| crystal | space group | case | method | remark | result |
|---|---|---|---|---|---|
| dissociation step *CH<sub>3</sub>NH → *CH<sub>3</sub> + *NH on the Al-terminated (001) facet of theta-phase CuAl<sub>2</sub> | - | - | harmonic transition-state theory on r2SCAN+rVV10//rev-vdW-DF2 | the same calculation in rev-vdW-DF2 missed its lab check on barriers | log₁₀ of the forward rate constant k<sub>f</sub> (s⁻¹) at 200 °C -5.6; log₁₀ of the forward rate constant k<sub>f</sub> (s⁻¹) at 300 °C -2.2; log₁₀ of the forward rate constant k<sub>f</sub> (s⁻¹) at 400 °C 0.3; lg(k<sub>rev</sub>/s⁻¹) at 300 °C, site-normalised, unit coverages -11.2 |
| bare (0001) face of beta-Si<sub>3</sub>N<sub>4</sub> | - | reacted SiH4 (split into SiH3 (on N and Si) and H (on Si)), at a coverage of 0.67/nm² | r2SCAN on r2SCAN+rVV10 geometries | the surface is metastable, as it has a lower form; other products may be lower | vacuum level (VL) shift due to the adsorbate, referenced to the adsorbate-free surface -0.43 eV |
| H<sub>2</sub>* + O* → OH* + H* on Ru(0001) (7.9 O/nm² precoverage) | - | slab cell with a surface area of 1.02 nm² | RPBE//rev-vdW-DF2 | - | transition-state energy relative to the separately adsorbed reactants 0.76 eV; transition-state energy relative to the separately adsorbed products 0.93 eV; change in apparent activation energy relative to the clean surface, both measured from the gas phase 0.75 eV |
| gaseous ZrH⁺ | - | triplet, cation of: zirconium monohydride | B2GP-PLYP-D3(BJ)//ωB97X-D3(BJ) | the singlet is spin-contaminated, so the true gap is probably about twice this | E<sub>el</sub>(S = 0) − E<sub>el</sub>(S = 1) 0.16 eV |
| Al+Ta co-substituted ZrO<sub>2</sub> with the tetragonal P42/nmc structure (cation-site fractions: 6.25% Al, 6.25% Ta) | - | lattice-matched to the polar phase's (001) plane under +2% biaxial strain, own minimum-energy orientation, cation disorder from a single Zr<sub>28</sub>Al<sub>2</sub>Ta<sub>2</sub>O<sub>64</sub> SQS | r2SCAN+rVV10 | the tetragonal cell is distorted, and is tetragonal only on average | volume per cation 34.60 Å3; average in-plane normal stress, (σ<sub>1</sub> + σ<sub>2</sub>)/2, tension positive 5.0 GPa |
| Al(NMe2)3 adsorbed on α-cristobalite SiO2(101) with 4.9 single silanols per nm² | - | coverage 0.61 per nm², reacted: AlC6H19N3 (with H from the surface, on O) | RPBE-D3//r2SCAN+rVV10 | the same calculation in r2SCAN+rVV10 missed its lab check; counts from the monomer, though the vapour can be largely dimers; other products may be lower | energy of reactive adsorption from the gas phase, negative for exothermic adsorption -2.93 eV |
| Sr,Ta-codoped polar orthorhombic ZrO<sub>2</sub> (Pca2₁) with 3.12% Sr and 6.25% Ta on the cation sites | - | unstressed, disorder represented by a single Zr<sub>29</sub>Ta<sub>2</sub>SrO<sub>64</sub> quasirandom cell | DFT (PBEsol) | not checked against measurements | lattice constant a 5.264 Å; lattice constant b 5.056 Å; c lattice parameter 5.080 Å |
| Si | - | substitutional iridium (Ir<sub>Si</sub>) | r2SCAN with HSE06 band edges | - | E<sub>ZPL</sub> (hole capture, initial charge 0) 0.63 eV |
| NbSi<sub>2</sub> | P6<sub>2</sub>22 | unsupported (0001) film with a thickness of 0.66 nm, made, 3-atomic-layer film with current flowing along [11-20] at 300 K | RPBE on rescaled r2SCAN geometries | not checked against measurements | ballistic conductance per unit width 4.85 G₀/nm; specific ballistic conductance G<sub>b</sub>/A 0.566 ×10¹⁵ S/m²; bulk-normalized ballistic conductance per area 1.60; σ/σ<sub>bulk</sub> in the constant relaxation time approximation with τ = τ<sub>bulk</sub> 1.32 |
| bixbyite In<sub>2</sub>O<sub>3</sub> | - | indium-site gallium (Ga<sub>In</sub>), In site type: 6 × O at mean 2.18 Å, spin polarization 1 μB at q = +1 and 0 μB at q = 0 | HSE06 + one-dimensional multiphonon theory | other routes probably dominate; such values missed their lab check badly, and real capture can be far faster | electron capture cross section by direct multiphonon emission at 300 K for the defect in charge state +1 5.1e-18 cm²; electron capture cross section by direct multiphonon emission at 150 K for the defect in charge state +1 6.5e-19 cm²; electron capture cross section by direct multiphonon emission at 450 K for the defect in charge state +1 1.9e-17 cm²; electron trapping coefficient at 300 K via direct multiphonon emission, trap charge state +1 prior to capture 1.3e-10 cm³/s; local Arrhenius activation energy of the electron-capture cross-section σ<sub>n</sub> at about 300 K, trap charge +1 before capture 0.09 eV |
| amorphous phase of In-Ga-Zn-O with 1:3:6 cation stoichiometry | - | 19 non-hydroxyl O atoms (those within 4 Å of the defect) at an O vacancy holding two H (charge +2; as one H on metal and a hydroxyl; the missing O was bonded to 1 In, 1 Ga and 2 Zn; nearest metals Ga at 1.9 Å, Zn at 2.0 Å, Zn at 2.2 Å, In at 3.1 Å and Ga at 3.5 Å) | r2SCAN meta-GGA | not checked against measurements; a learned potential made the glass; without the cell's charged background, about 0.2 eV higher per unit of positive charge | average initial-state O 1s BE shift vs. the same atoms in the defect-free cell 0.16 eV |
| SnH<sub>4</sub> on an otherwise clean Cu(111) surface | - | coverage 1.14 per nm², reacted: split into SnH2 (on Cu) and 2 × H (on Cu), 2 Sn-H bonds opened | RPBE | - | length of the shortest adsorbate-to-surface Sn-Cu bond 2.67 Å |